| compound | symmetry | system | method | remark | result |
|---|---|---|---|---|---|
| tetragonal SnAg₂BeSe₄ | I-42m, No. 121 | +1% isotropic strain within the (001) plane | DFT (r2SCAN) | - | strain energy 0.927 meV/atom; avg. in-plane stress (+ = tension) 0.621 GPa |
| BaSrRhH5 | Imm2 | +2.4% uniaxial strain along [100], other dimensions held | vdW-DF-cx | - | strain energy 1.714 meV/atom; σ_uniaxial (tensile > 0) 1.541 GPa |
| orthorhombic Ag₂RaSiS₄ | I222, No. 23 | shear strain of +1.2% between the [010] and [001] directions | PET-MAD-S 1.6+D3(BJ) (machine-learned potential) | doubtful | strain energy 0.021 meV/atom; tangential stress 0.108 GPa |
| hexagonal Sc₄C₂SbAs | P-6m2, No. 187 | -0.5% isotropic strain within the (11-20) plane | PET-MAD-S 1.6 (machine-learned potential) | - | strain energy 0.394 meV/atom; avg. in-plane stress (+ = tension) -0.799 GPa |
| tetragonal Al₃B₂Sb₅ | I-4m2, No. 119 | -3% isotropic strain within the (001) plane | DFT (PBEsol) | - | strain energy 16.23 meV/atom; avg. in-plane stress (+ = tension) -3.700 GPa |
| chalcopyrite SnZnAs₂ | - | [110] axis strained by +2.4%, remaining dimensions unchanged | DFT (PBEsol) | - | strain energy 4.571 meV/atom; σ_uniaxial (tensile > 0) 2.489 GPa |
| α-HgS | - | +0.75% isotropic strain within the (11-20) plane | HSE06+D3 | - | strain energy 0.208 meV/atom; avg. in-plane stress (+ = tension) 0.249 GPa |
| orthorhombic PtCo₂ | Cmcm, No. 63 | -2.4% [100] uniaxial strain | MEAM (force field) | - | strain energy 4.719 meV/atom; σ_uniaxial (tensile > 0) -5.081 GPa |
| monoclinic Zn₃Hg₃Se₄Te₂ | Cm, No. 8 | +1.6% (100) biaxial strain, out-of-plane dimension fixed | PET-MAD-S 1.6+D3(BJ) (machine-learned potential) | - | strain energy 4.637 meV/atom; avg. in-plane stress (+ = tension) 1.650 GPa |
| PtN2 | Pa-3 | -1.5% biaxial strain in the (111) plane | PET-MAD-S 1.6 (machine-learned potential) | - | strain energy 6.539 meV/atom; avg. in-plane stress (+ = tension) -7.624 GPa |
| monoclinic Nb₂La₅O₁₂ | C2/m, No. 12 | [100] axis strained by +2.25%, remaining dimensions unchanged | MACE-MPA-0 (machine-learned potential) | - | strain energy 5.180 meV/atom; σ_uniaxial (tensile > 0) 4.605 GPa |
| tetragonal In₈As₇Sb | P-4m2, No. 115 | +2.4% isotropic strain within the (001) plane | SevenNet-0 (machine-learned potential) | - | strain energy 5.569 meV/atom; avg. in-plane stress (+ = tension) 1.207 GPa |
| hexagonal SrBa₂I₆ | P-62m, No. 189 | +0.8% [11-20] uniaxial strain | PET-OMat-S (machine-learned potential) | - | strain energy 0.143 meV/atom; σ_uniaxial (tensile > 0) 0.138 GPa |
| orthorhombic Al₃Ni | Pmmm, No. 47 | -1.6% isotropic strain within the (001) plane | DFT (PBEsol) | doubtful | strain energy 3.218 meV/atom |
| orthorhombic TiSe | Pnma, No. 62 | -3.6% isotropic strain within the (001) plane | SevenNet-0 (machine-learned potential) | - | strain energy 18.30 meV/atom; avg. in-plane stress (+ = tension) -4.673 GPa |
| trigonal Mo₂VHfN₄ | P3m1, No. 156 | +1% isotropic strain within the (0001) plane | DFT (r2SCAN) | - | strain energy 3.371 meV/atom; avg. in-plane stress (+ = tension) 5.357 GPa |
| monoclinic SnCdPb₂Se₂S₂ | Pm, No. 6 | +1.6% (100) biaxial strain, out-of-plane dimension fixed | DFT (r2SCAN) | - | strain energy 2.911 meV/atom; avg. in-plane stress (+ = tension) 1.162 GPa |
| monoclinic Tl₃AgNa₂S₆ | C2/m, No. 12 | +2.25% isotropic strain within the (001) plane | DFT (r2SCAN) | - | strain energy 6.768 meV/atom; avg. in-plane stress (+ = tension) 2.145 GPa |
| scheelite-type VLuO₄ | - | +1.6% isotropic strain within the (001) plane | DFT (PBEsol) | - | strain energy 4.885 meV/atom; avg. in-plane stress (+ = tension) 4.514 GPa |
| trigonal Zn₂Rh₃Sb | P-3m1, No. 164 | -0.8% [11-20] uniaxial strain | DFT (PBEsol) | doubtful: a reported test of magnetic order or of stability may not show what is said of it | strain energy -0.473 meV/atom |
| delafossite AlCuO₂ | R-3m, No. 166 | -2% [0001] uniaxial strain | LAK | - | strain energy 7.377 meV/atom; σ_uniaxial (tensile > 0) -11.17 GPa |
| monoclinic HgSn₃Pb₂Te₆ | C2/m, No. 12 | -1.6% [010] uniaxial strain | DFT (r2SCAN) | doubtful | strain energy 1.417 meV/atom |
| ZrSnSe2S2 | P-4 | +2.4% biaxial strain in the (110) plane | SevenNet-0 (machine-learned potential) | - | strain energy 2.046 meV/atom; avg. in-plane stress (+ = tension) 0.418 GPa |
| tetragonal Ga₂Se₂Te | I4₁md, No. 109 | +1% (100) biaxial strain, out-of-plane dimension fixed | MS-PBEl | - | strain energy 1.031 meV/atom; avg. in-plane stress (+ = tension) 0.573 GPa |